Zr3Ir on Si(001) by r2SCAN with HSE06 band edges (remark: this method failed its lab check) → n-type Schottky barrier 0.30 eV, p-type Schottky barrier 0.82 eV
CoGa3 on top of CdS(0001) by r2SCAN with HSE06 band edges (remark: this method failed its lab check) → n-type Schottky barrier 0.11 eV, p-type Schottky barrier 2.05 eV
Pd(111) on TiO2(101) (rutile structure) by r2SCAN+rVV10 (remark: this method failed a lab check: a work of adhesion's change between two substrates) → W_sep 1.21 J/m², work of adhesion (capped at twice the metal surface energy) 1.21 J/m², θc 111 deg
F-43m ZnS(110) covered by I4/mmm ZrAl3(001) by r2SCAN+rVV10 → shortest nearest-neighbor distance across the interface 2.53 Å, interfacial dipole shift -0.34 eV